At the PBE0@PBE level, hafnium(IV) chloride (HfCl₄) (P2/c) shows a theoretical min. direct gap of 6.253 eV.

According to DFT (PBEsol), YbPbTe₂ (R3̄m) (remark: 4f levels left out) has a theoretical min. direct gap of 1.296 eV.

According to HSE06 hybrid DFT, Sc₃GaN₄ (P4/mmm) has a theoretical min. direct gap of 1.237 eV.

At the PBE0@PBE level, GeSi₄ (Cm) (biaxially strained by -1% in the (100) plane) shows a theoretical min. direct gap of 2.123 eV.